Simulation summary

We ran HSE06 on CaPbMn2F8 (Cmmm) and found that its computed E_g is 5.23 eV.
When Rb4Sc3UTe8 (R-3m) is calculated with HSE06, the computed E_g is 1.05 eV.